We ran r2SCAN meta-GGA on aluminum at a Σ19 [1-10](116) symmetrical tilt grain boundary in body-centered cubic molybdenum (substituting for Mo, 3.27 solute atoms per nm²) and found that its d_min(Al-Mo) is 2.55 Å, its Bader charge of the Al solute is 1.28 e and its GB expansion along the plane normal, referenced to the clean GB is -0.20 Å.